Hf(NO3)4 adsorbed on a full inhibitor layer of butanethiol (bound by BuSH → C4H9S* + ½ H2; 6.1 per nm²), less one molecule per cell, on bare Cu(111) (1.48 nm² cell) was studied in transition-state theory on rev-vdW-DF2//r2SCAN+rVV10 (remark: not checked against measurements; the adsorbed precursor is ionized, so this holds only at about one per cell; with estimated vibrations), where its Arrhenius activation energy of molecular desorption at 250 °C equals 0.75 eV, its log10 of the rate coefficient for molecular desorption in s⁻¹ at 150 °C equals 8.7, its log10 of the rate coefficient for molecular desorption in s⁻¹ at 250 °C equals 10.4 and its log10 of the rate coefficient for molecular desorption in s⁻¹ at 350 °C equals 11.6.

H2 adsorbed on a full inhibitor layer of aniline (bound by aniline + OH* → C6H6N* + H2O; 2.7 per nm²) on amorphous TiO2 surface bearing 4.1 OH groups per nm² (in-plane cell area 1.46 nm²) was studied in transition-state theory on rev-vdW-DF2//r2SCAN+rVV10 (remark: r2SCAN+rVV10 missed its lab check on layers' densities and losses; one patch of a glass that a learned potential made), where its Arrhenius activation energy of molecular desorption at 250 °C equals 0.05 eV, its log10 of the rate coefficient for molecular desorption in s⁻¹ at 150 °C equals 12.6, its log10 of the rate coefficient for molecular desorption in s⁻¹ at 250 °C equals 12.7, its log10 of the rate coefficient for molecular desorption in s⁻¹ at 350 °C equals 12.8 and its log10 of the rate coefficient for molecular desorption in s⁻¹ at 450 °C equals 12.8.

Within transition-state theory on optB88-vdW//r2SCAN+rVV10, RuO4 adsorbed on a full inhibitor layer of aniline (bound by aniline → C6H6N* + ½ H2; 1.9 per nm²), less one molecule per cell, on clean Ru(0001) (in-plane cell area 1.57 nm²) (remark: not checked against measurements; with estimated vibrations) is found to have an Arrhenius activation energy of molecular desorption at 250 °C of 4.20 eV, a log10 of the rate coefficient for molecular desorption in s⁻¹ at 150 °C of -32.4, a log10 of the rate coefficient for molecular desorption in s⁻¹ at 250 °C of -22.8 and a log10 of the rate coefficient for molecular desorption in s⁻¹ at 350 °C of -16.3.

(cyclopentadienyl)tris(dimethylamido)hafnium adsorbed on a full inhibitor layer of butyltrihydroxysilane (bound by Si(nBu)(OH)3 + NH2* → SiC4H11O3* + NH3; 3.4 per nm²), less one molecule per cell, on amorphous Si3N4, surface groups: 4.3 NH2/nm² + 4.3 NH/nm² (in-plane cell area 1.16 nm²) was studied in transition-state theory on r2SCAN+rVV10 (remark: not checked against measurements; one patch of a glass that a learned potential made; the reference layer relaxed to a lower form; the slab has a lower form; with estimated vibrations), where its Arrhenius activation energy of molecular desorption at 250 °C equals 1.02 eV, its log10 A (s⁻¹), molecular desorption, 250 °C equals 19.1, its log10 of the rate coefficient for molecular desorption in s⁻¹ at 150 °C equals 7.0, its log10 of the rate coefficient for molecular desorption in s⁻¹ at 250 °C equals 9.3 and its log10 of the rate coefficient for molecular desorption in s⁻¹ at 350 °C equals 10.9.

Tetrakis(ethylmethylamido)hafnium adsorbed on methylated amorphous SiO2 with 2.8 × 10¹⁴ Si-CH3/cm² and 1.4 × 10¹⁴ OH/cm² (SiOCH model) (in-plane cell area 1.45 nm²) was studied in transition-state theory on HSE06-D3(BJ)//r2SCAN+rVV10 (remark: not checked against measurements; one patch of a glass that a learned potential made; the slab may have a lower form), where its Arrhenius activation energy of molecular desorption at 250 °C equals 1.10 eV, its log10 of the rate coefficient for molecular desorption in s⁻¹ at 150 °C equals 7.3, its log10 of the rate coefficient for molecular desorption in s⁻¹ at 250 °C equals 9.8, its log10 of the rate coefficient for molecular desorption in s⁻¹ at 350 °C equals 11.5 and its log10 of the rate coefficient for molecular desorption in s⁻¹ at 450 °C equals 12.7.

MoF6 adsorbed on a full inhibitor layer of ethanol (bound by EtOH → C2H5O* + ½ H2; 6.7 per nm²) on pristine (100) surface of TiN (in-plane cell area 1.78 nm²) was studied in transition-state theory on r2SCAN+rVV10 (remark: not checked against measurements; each molecule is taken to wait as the bound ion; it binds more strongly between the inhibitors; its electronic state is in doubt; the adsorbed precursor is ionized, so this holds only at about one per cell; with estimated vibrations), where its Arrhenius activation energy of molecular desorption at 400 °C equals 1.44 eV, its log10 A (s⁻¹), molecular desorption, 400 °C equals 15.3, its log10 of the rate coefficient for molecular desorption in s⁻¹ at 250 °C equals 1.4, its log10 of the rate coefficient for molecular desorption in s⁻¹ at 400 °C equals 4.6 and its log10 of the rate coefficient for molecular desorption in s⁻¹ at 550 °C equals 6.5.

Ethanol adsorbed on clean W(110) (in-plane cell area 1.13 nm²) was studied in transition-state theory on optB88-vdW//r2SCAN+rVV10 (remark: not checked against measurements), where its Arrhenius activation energy of molecular desorption at 250 °C equals 0.90 eV, its log10 of the rate coefficient for molecular desorption in s⁻¹ at 150 °C equals 5.6, its log10 of the rate coefficient for molecular desorption in s⁻¹ at 250 °C equals 7.7, its log10 of the rate coefficient for molecular desorption in s⁻¹ at 350 °C equals 9.1 and its log10 of the rate coefficient for molecular desorption in s⁻¹ at 450 °C equals 10.0.

Bis(tert-butylimido)bis(dimethylamido)molybdenum adsorbed on a full inhibitor layer of acetylacetone (enol) (bound by Hacac + OH* → C5H7O2* + H2O; 3.6 per nm²), less one molecule per cell, on amorphous Al2O3 surface bearing 7.2 OH groups per nm² (in-plane cell area 1.11 nm²) was studied in transition-state theory on r2SCAN+rVV10 (remark: not checked against measurements; crowded by its periodic images; one patch of a glass that a learned potential made; the slab has a lower form; with estimated vibrations), where its Arrhenius activation energy of molecular desorption at 250 °C equals 0.97 eV, its log10 A (s⁻¹), molecular desorption, 250 °C equals 19.7, its log10 of the rate coefficient for molecular desorption in s⁻¹ at 150 °C equals 8.1, its log10 of the rate coefficient for molecular desorption in s⁻¹ at 250 °C equals 10.4 and its log10 of the rate coefficient for molecular desorption in s⁻¹ at 350 °C equals 11.8.

Within transition-state theory on optB88-vdW//r2SCAN+rVV10, TaCl5 adsorbed on a full inhibitor layer of aniline (bound by aniline → C6H6N* + ½ H2; 2.6 per nm²) on bare Mo(110) (1.54 nm² cell) (remark: not checked against measurements; with estimated vibrations) is found to have an Arrhenius activation energy of molecular desorption at 400 °C of 0.90 eV, a log10 of the rate coefficient for molecular desorption in s⁻¹ at 250 °C of 9.0, a log10 of the rate coefficient for molecular desorption in s⁻¹ at 400 °C of 10.9 and a log10 of the rate coefficient for molecular desorption in s⁻¹ at 550 °C of 12.1.

Within transition-state theory on rev-vdW-DF2//r2SCAN+rVV10, trichloro(cyclopentadienyl)hafnium adsorbed on a full inhibitor layer of (dimethylamino)trimethylsilane (bound by SiMe3(NMe2) + H* → SiC3H9* + C2H7N; 2.5 per nm²) on amorphous HfO2 surface bearing 6.7 OH groups per nm² (in-plane cell area 1.19 nm²) (remark: not checked against measurements; one patch of a glass that a learned potential made; with estimated vibrations) is found to have an Arrhenius activation energy of molecular desorption at 250 °C of 0.52 eV, a log10 of the rate coefficient for molecular desorption in s⁻¹ at 150 °C of 11.5 and a log10 of the rate coefficient for molecular desorption in s⁻¹ at 250 °C of 12.7.

Within transition-state theory on optB88-vdW//r2SCAN+rVV10, 3-hexyne adsorbed on amorphous WO3 with 4.1 OH per nm² (a model of tungsten's native oxide) (1.46 nm² cell) (remark: not checked against measurements; one patch of a glass that a learned potential made) is found to have an Arrhenius activation energy of molecular desorption at 250 °C of 0.93 eV, a log10 of the rate coefficient for molecular desorption in s⁻¹ at 150 °C of 5.9, a log10 of the rate coefficient for molecular desorption in s⁻¹ at 250 °C of 8.0, a log10 of the rate coefficient for molecular desorption in s⁻¹ at 350 °C of 9.4 and a log10 of the rate coefficient for molecular desorption in s⁻¹ at 450 °C of 10.4.

Within transition-state theory on rev-vdW-DF2//r2SCAN+rVV10, MoCl5 adsorbed on a full inhibitor layer of butanethiol (bound by BuSH + OH* → C4H9S* + H2O; 3.0 per nm²) on hydroxylated m-ZrO2(-111) with 4.5 bridging OH/nm² (in-plane cell area 1.33 nm²) (remark: not checked against measurements; with estimated vibrations) is found to have an Arrhenius activation energy of molecular desorption at 400 °C of 1.97 eV, a log10 of the rate coefficient for molecular desorption in s⁻¹ at 250 °C of -1.2, a log10 of the rate coefficient for molecular desorption in s⁻¹ at 400 °C of 3.0 and a log10 of the rate coefficient for molecular desorption in s⁻¹ at 550 °C of 5.7.

Butylphosphonic acid adsorbed on Cu2O(100) with 5.6 bridging OH per nm² (a model of copper's native oxide) (1.43 nm² cell) was studied in transition-state theory on HSE06-D3(BJ)//r2SCAN+rVV10 (remark: not checked against measurements), where its Arrhenius activation energy of molecular desorption at 250 °C equals 1.62 eV, its log10 of the rate coefficient for molecular desorption in s⁻¹ at 150 °C equals 1.4, its log10 of the rate coefficient for molecular desorption in s⁻¹ at 250 °C equals 5.1, its log10 of the rate coefficient for molecular desorption in s⁻¹ at 350 °C equals 7.6 and its log10 of the rate coefficient for molecular desorption in s⁻¹ at 450 °C equals 9.4.

Bis(ethylcyclopentadienyl)ruthenium adsorbed on a full inhibitor layer of butanethiol (bound by BuSH + OH* → C4H9S* + H2O; 5.2 per nm²) on amorphous InGaZnO4 surface bearing 6.9 OH groups per nm² (in-plane cell area 1.16 nm²) was studied in transition-state theory on optB88-vdW//r2SCAN+rVV10 (remark: not checked against measurements; one patch of a glass that a learned potential made; the slab has a lower form; with estimated vibrations), where its Arrhenius activation energy of molecular desorption at 250 °C equals 0.86 eV, its log10 of the rate coefficient for molecular desorption in s⁻¹ at 150 °C equals 7.9, its log10 of the rate coefficient for molecular desorption in s⁻¹ at 250 °C equals 9.9 and its log10 of the rate coefficient for molecular desorption in s⁻¹ at 350 °C equals 11.2.

Within transition-state theory on rev-vdW-DF2//r2SCAN+rVV10, bis(ethylcyclopentadienyl)ruthenium adsorbed on a full inhibitor layer of aniline (bound by aniline → C6H6N* + ½ H2; 2.0 per nm²), less one molecule per cell, on bare Co(0001) (1.47 nm² cell) (remark: not checked against measurements; with estimated vibrations) is found to have an Arrhenius activation energy of molecular desorption at 250 °C of 0.76 eV, a log10 of the rate coefficient for molecular desorption in s⁻¹ at 150 °C of 9.2, a log10 of the rate coefficient for molecular desorption in s⁻¹ at 250 °C of 11.0 and a log10 of the rate coefficient for molecular desorption in s⁻¹ at 350 °C of 12.1.

Within transition-state theory on HSE06-D3(BJ)//r2SCAN+rVV10, tricarbonyl(trimethylenemethane)ruthenium adsorbed on a full inhibitor layer of trimethoxy(propyl)silane (bound by Si(nPr)(OMe)3 + H* → SiC5H13O2* + CH4O; 1.6 per nm²), less one molecule per cell, on amorphous Ta2O5 with 4.7 OH per nm² (1.27 nm² cell) (remark: not checked against measurements; one patch of a glass that a learned potential made; the slab has a lower form; with estimated vibrations) is found to have an Arrhenius activation energy of molecular desorption at 250 °C of 0.68 eV, a log10 of the rate coefficient for molecular desorption in s⁻¹ at 150 °C of 9.5, a log10 of the rate coefficient for molecular desorption in s⁻¹ at 250 °C of 11.0 and a log10 of the rate coefficient for molecular desorption in s⁻¹ at 350 °C of 12.1.